Simulation summary

Rh3LuB2 (P6/mmm); PBEsol; current spin polarisation (positive for majority spin): 0.0 %; plasma frequency anisotropy ωp,max/ωp,mid: 2.8
AuLuO2 (R-3m); r2SCAN; clamped-ion dielectric permittivity ε(∞): 5.45; wavenumber of the lowest optical phonon at the Γ point: 80 1/cm; ω_max(Γ) with LO–TO splitting: 667 1/cm
Lu2UO6 (Immm); r2SCAN; magnetic moment per atom: 0.00 μB per atom
Ca3Zn2 (P4/mbm); r2SCAN; magnetic moment per atom: 0.00 μB per atom
Al4V2MgSi (Pmm2); PBE; calculated band gap: 0.00 eV
Ga4As3P (P-43m); r2SCAN+rVV10; mass density: 5.08 g/cc; E_compound − E_competing phases: 6 meV atom⁻¹; E_coh: 3.56 eV per atom
TiYSbO6 (P312); HSE06; calculated smallest direct gap: 4.89 eV; calculated band gap with SOC: 4.72 eV; mass density: 5.26 g/cc; E_compound − E_competing phases: 15 meV atom⁻¹
Os2LaSrN4 (I4/mmm); r2SCAN; mass density: 9.58 g/cc; E_coh: 5.86 eV per atom; electronic density of states at the Fermi level N(EF): 0.272 per eV per atom